[r2SCAN] tetragonal Rh2Mg6Li (space group No. 136): rigidity modulus = 26 GPa, Young's modulus = 70 GPa
[r2SCAN+D4] rhombohedral Zr5As2Te4 (space group No. 166): rigidity modulus = 31 GPa, Young's modulus = 78 GPa
[r2SCAN] cubic SnTiBa2O6 (space group No. 225): rigidity modulus = 108 GPa, Young's modulus = 267 GPa
[r2SCAN+rVV10] orthorhombic Ag3TeSe4 (space group No. 65): rigidity modulus = 22 GPa, Young's modulus = 60 GPa
[r2SCAN+D4] rhombohedral BiSmTe3 (space group No. 160): rigidity modulus = 17 GPa, Young's modulus = 43 GPa
[r2SCAN] triclinic SnTi4O10 (space group No. 2): rigidity modulus = 103 GPa, Young's modulus = 264 GPa
[r2SCAN] orthorhombic Nb5Sr5O17 (space group No. 58): rigidity modulus = 66 GPa, Young's modulus = 167 GPa
[r2SCAN+rVV10] cubic MgTl4Cl6 (space group No. 229): rigidity modulus = 11 GPa, Young's modulus = 26 GPa
[r2SCAN] Ga4GeS4 (space group Pa-3): rigidity modulus = 33 GPa, Young's modulus = 80 GPa
[r2SCAN] orthorhombic Ga2MoTi3 (space group No. 65): rigidity modulus = 73 GPa, Young's modulus = 188 GPa
[r2SCAN] orthorhombic NbScO4 (space group No. 65): rigidity modulus = 98 GPa, Young's modulus = 253 GPa
[r2SCAN+rVV10] AgIn2AsS2 (space group I-4m2): rigidity modulus = 17 GPa, Young's modulus = 47 GPa